Simulation summary

- a-SiO2 (4.1 OH/nm²), tetrakis(ethylmethylamido)hafnium adsorbed on a full inhibitor layer of (dimethylamino)trimethylsilane (bound by SiMe3(NMe2) + H* → SiC3H9* + C2H7N; 2.8 per nm²), less one molecule per cell,, cell footprint 1.45 nm²: transition-state theory on rev-vdW-DF2//r²SCAN+rVV10 (remark: not checked against measurements; one patch of a glass that a learned potential made; the slab has a lower form; with estimated vibrations) common logarithm of k_des in s⁻¹ for the molecularly adsorbed species leaving intact at 150 °C 12.8